Calculated properties

Calculations on SrSn4Te5 in Immm, No. 71 with HSE06 + SOC yield a undoped Seebeck coefficient with scattering by density of states (300 K) of 406 μV/K, a undoped Seebeck coefficient with scattering by density of states (600 K) of 243 μV/K and a undoped Seebeck coefficient with scattering by density of states (900 K) of 146 μV/K.

With r2SCAN + SOC, we obtain for Rh8Zn5B4 in Cmmm, No. 65 (remark: The undoped crystal's own electrons and holes change the coefficient by 10 μV/K or more up to 10²¹ per cm³ at 300 K, up to 10²¹ at 600 K and up to 10²¹ at 900 K, and the second set's often at heavier doping and lower temperature too. Those values hang on the overlap, and on giving electrons and holes the same relaxation time. r2SCAN can close a real gap) a undoped Seebeck coefficient with scattering by density of states (300 K) of 2 μV/K, a undoped Seebeck coefficient with scattering by density of states (600 K) of 6 μV/K and a undoped Seebeck coefficient with scattering by density of states (900 K) of 5 μV/K.

With HSE06 + SOC, we obtain for Ag2Ga2Te3S in C2, No. 5 a undoped Seebeck coefficient with scattering by density of states (900 K) of -738 μV/K.

Calculations on IrSbTe in P213 with HSE06 + SOC yield a undoped Seebeck coefficient with scattering by density of states (600 K) of -47 μV/K and a undoped Seebeck coefficient with scattering by density of states (900 K) of -108 μV/K.

Calculations on Rb2Te5 in C2/m, No. 12 with HSE06 + SOC yield a undoped Seebeck coefficient with scattering by density of states (600 K) of 344 μV/K and a undoped Seebeck coefficient with scattering by density of states (900 K) of 164 μV/K.

With HSE06 + SOC, we obtain for Ta2NiS5 in Cmcm a undoped Seebeck coefficient with scattering by density of states (300 K) of 577 μV/K, a undoped Seebeck coefficient with scattering by density of states (600 K) of 281 μV/K and a undoped Seebeck coefficient with scattering by density of states (900 K) of 162 μV/K.

With r2SCAN + SOC, we obtain for rhombohedral CsGeBr3 in R3m, No. 160 a undoped Seebeck coefficient with scattering by density of states (600 K) of 838 μV/K and a undoped Seebeck coefficient with scattering by density of states (900 K) of 606 μV/K.

With HSE06 + SOC, we obtain for CsGeTaS5 in P-1, No. 2 a undoped Seebeck coefficient with scattering by density of states (900 K) of -926 μV/K.

Calculations on trigonal ErH3 with hybrid DFT (HSE06) yield a undoped Seebeck coefficient with scattering by density of states (300 K) of 86 μV/K, a undoped Seebeck coefficient with scattering by density of states (600 K) of 59 μV/K and a undoped Seebeck coefficient with scattering by density of states (900 K) of 50 μV/K.

Calculations on CuSbS3 in R-3, No. 148 with r2SCAN + SOC (remark: The undoped crystal's own electrons and holes change the coefficient by 10 μV/K or more up to 10¹⁸ per cm³ at 300 K, up to 10¹⁹ at 600 K and up to 10²⁰ at 900 K, and the second set's often at heavier doping and lower temperature too. Those values, of which some even have their sign reversed, hang on the gap, and on giving electrons and holes the same relaxation time. r2SCAN usually makes a gap too narrow. HSE06 gives these bands a gap of 0.86 eV) yield a undoped Seebeck coefficient with scattering by density of states (300 K) of -436 μV/K, a undoped Seebeck coefficient with scattering by density of states (600 K) of -206 μV/K and a undoped Seebeck coefficient with scattering by density of states (900 K) of -138 μV/K.

With r2SCAN + SOC, we obtain for Ni3Ga7 in Im-3m, No. 229 (remark: The undoped crystal's own electrons and holes change the coefficient by 10 μV/K or more up to 10²¹ per cm³ at 300 K, up to 10²¹ at 600 K and up to 10²¹ at 900 K, and the second set's often at heavier doping and lower temperature too. Those values, of which some even have their sign reversed, hang on the overlap, and on giving electrons and holes the same relaxation time. HSE06 gives these bands no gap) a undoped Seebeck coefficient with scattering by density of states (300 K) of -16 μV/K, a undoped Seebeck coefficient with scattering by density of states (600 K) of -30 μV/K and a undoped Seebeck coefficient with scattering by density of states (900 K) of -41 μV/K.

Calculations on cubic perovskite RbHgF3 with r2SCAN + SOC (remark: The undoped crystal's own electrons and holes change the coefficient by 10 μV/K or more up to 10¹⁸ per cm³ at 900 K, and the second set's often at heavier doping and lower temperature too. Those values hang on the gap, and on giving electrons and holes the same relaxation time. r2SCAN usually makes a gap too narrow. HSE06 gives these bands a gap of 2.21 eV) yield a undoped Seebeck coefficient with scattering by density of states (600 K) of -818 μV/K and a undoped Seebeck coefficient with scattering by density of states (900 K) of -548 μV/K.

Calculations on CuScS2 in P3m1, No. 156 with r2SCAN + SOC (remark: The undoped crystal's own electrons and holes change the coefficient by 10 μV/K or more up to 10¹⁸ per cm³ at 900 K, and the second set's often at heavier doping and lower temperature too. Those values hang on the gap, and on giving electrons and holes the same relaxation time. r2SCAN usually makes a gap too narrow. HSE06 gives these bands a gap of 1.89 eV) yield a undoped Seebeck coefficient with scattering by density of states (600 K) of 207 μV/K and a undoped Seebeck coefficient with scattering by density of states (900 K) of 159 μV/K.

Calculations on HgCdTe2 in Pmn2_1, No. 31 with HSE06 + SOC yield a undoped Seebeck coefficient with scattering by density of states (300 K) of -758 μV/K, a undoped Seebeck coefficient with scattering by density of states (600 K) of -366 μV/K and a undoped Seebeck coefficient with scattering by density of states (900 K) of -238 μV/K.

Calculations on In3AsTeSe2 in Cm with HSE06 + SOC yield a undoped Seebeck coefficient with scattering by density of states (600 K) of -911 μV/K and a undoped Seebeck coefficient with scattering by density of states (900 K) of -599 μV/K.

Calculations on K3Cu3As2 in R-3m with r2SCAN + SOC (remark: The undoped crystal's own electrons and holes change the coefficient by 10 μV/K or more up to 10¹⁸ per cm³ at 900 K, and the second set's often at heavier doping and lower temperature too. Those values hang on the gap, and on giving electrons and holes the same relaxation time. r2SCAN usually makes a gap too narrow. HSE06 gives these bands a gap of 2.04 eV) yield a undoped Seebeck coefficient with scattering by density of states (900 K) of -770 μV/K.

With r2SCAN + SOC, we obtain for Sr6Si2NF in Fm-3m (remark: The undoped crystal's own electrons and holes change the coefficient by 10 μV/K or more up to 10¹⁹ per cm³ at 600 K and up to 10¹⁹ at 900 K, and the second set's often at heavier doping and lower temperature too. Those values hang on the gap, and on giving electrons and holes the same relaxation time. r2SCAN usually makes a gap too narrow. HSE06 gives these bands a gap of 0.38 eV) a undoped Seebeck coefficient with scattering by density of states (300 K) of -89 μV/K, a undoped Seebeck coefficient with scattering by density of states (600 K) of -6 μV/K and a undoped Seebeck coefficient with scattering by density of states (900 K) of 13 μV/K.

With r2SCAN + SOC, we obtain for CuTaS3 in Pnma, No. 62 (remark: The undoped crystal's own electrons and holes change the coefficient by 10 μV/K or more up to 10¹⁹ per cm³ at 600 K and up to 10²⁰ at 900 K, and the second set's often at heavier doping and lower temperature too. Those values, of which some even have their sign reversed, hang on the gap, and on giving electrons and holes the same relaxation time. r2SCAN usually makes a gap too narrow. HSE06 gives these bands a gap of 1.15 eV) a undoped Seebeck coefficient with scattering by density of states (300 K) of -170 μV/K, a undoped Seebeck coefficient with scattering by density of states (600 K) of -132 μV/K and a undoped Seebeck coefficient with scattering by density of states (900 K) of -144 μV/K.

With HSE06 + SOC, we obtain for Cu2BeSiTe4 in I-42m, No. 121 a undoped Seebeck coefficient with scattering by density of states (300 K) of 280 μV/K, a undoped Seebeck coefficient with scattering by density of states (600 K) of -2 μV/K and a undoped Seebeck coefficient with scattering by density of states (900 K) of -26 μV/K.

Calculations on AgNb3O8 in Ibam, No. 72 with r2SCAN + SOC yield a undoped Seebeck coefficient with scattering by density of states (900 K) of -915 μV/K.

With HSE06 + SOC, we obtain for In2SnTe in I-42d a undoped Seebeck coefficient with scattering by density of states (300 K) of -251 μV/K, a undoped Seebeck coefficient with scattering by density of states (600 K) of -112 μV/K and a undoped Seebeck coefficient with scattering by density of states (900 K) of -77 μV/K.

With HSE06 + SOC, we obtain for CoGeS in P2_1/c, No. 14 a undoped Seebeck coefficient with scattering by density of states (300 K) of 632 μV/K, a undoped Seebeck coefficient with scattering by density of states (600 K) of 333 μV/K and a undoped Seebeck coefficient with scattering by density of states (900 K) of 232 μV/K.

With r2SCAN + SOC, we obtain for Ba5Bi2O2 in C2/m, No. 12 (remark: The undoped crystal's own electrons and holes change the coefficient by 10 μV/K or more up to 10¹⁹ per cm³ at 900 K, and the second set's often at heavier doping and lower temperature too. Those values hang on the gap, and on giving electrons and holes the same relaxation time. r2SCAN usually makes a gap too narrow. HSE06 gives these bands a gap of 1.11 eV) a undoped Seebeck coefficient with scattering by density of states (600 K) of -462 μV/K and a undoped Seebeck coefficient with scattering by density of states (900 K) of -382 μV/K.

Calculations on Ba3Zr2S7 in I4/mmm, No. 139 with r2SCAN + SOC (remark: The undoped crystal's own electrons and holes change the coefficient by 10 μV/K or more up to 10¹⁸ per cm³ at 600 K and up to 10¹⁹ at 900 K, and the second set's often at heavier doping and lower temperature too. Those values, of which some even have their sign reversed, hang on the gap, and on giving electrons and holes the same relaxation time. r2SCAN usually makes a gap too narrow. HSE06 gives these bands a gap of 1.24 eV) yield a undoped Seebeck coefficient with scattering by density of states (600 K) of -693 μV/K and a undoped Seebeck coefficient with scattering by density of states (900 K) of -486 μV/K.